Simulation summary

KMnS2 in P-1; r²SCANh; theoretical band gap: 1.9 eV
PtLuAs in No. 187; DFT-r2SCAN; E_hull (compound itself excluded from the hull): 78 meV per atom; density of states at the Fermi level: 0.34 per eV per atom
InPt₄ in No. 123; DFT-r2SCAN; magnetic moment per atom: 0.0 Bohr magnetons per atom
Th₂Y in No. 191, (213̄0)-oriented surface; DFT-r2SCAN; surface energy σ: 1.2 J/m2